Simulation summary

Bi2SnTe5 in C2 / r2SCAN+rVV10 / ΔEf -0.2 eV atom⁻¹
CoSnWO₆ in P-1, No. 2 / r2SCAN+U+rVV10 / ΔEf -1.9 eV atom⁻¹
ScSb3S6 in Pnma / r2SCAN+rVV10 / ΔEf -0.7 eV atom⁻¹
Ti₄MnN₂ in Cmcm, No. 63 / r2SCAN meta-GGA / ΔEf -1.2 eV atom⁻¹
ReCoCu₂AuGe in Cm, No. 8 / r2SCAN meta-GGA / ΔEf 0.0 eV atom⁻¹
NiGeWO₆ in P3c1, No. 158 / r2SCAN+U / ΔEf -1.7 eV atom⁻¹
Li₂₃PdTe₁₂ in Pmm2, No. 25 / r2SCAN meta-GGA / ΔEf -1.1 eV atom⁻¹
Ca₂PbTe₃ in I4/mmm, No. 139 / r2SCAN+rVV10 / ΔEf -1.4 eV atom⁻¹